DFT (r2SCAN) run on CaIr2Ga3 (space group #63) finished: mean Bader charge (Ca) = 1.42 e, mean Bader charge (Ir) = -1.19 e, mean Bader charge (Ga) = 0.32 e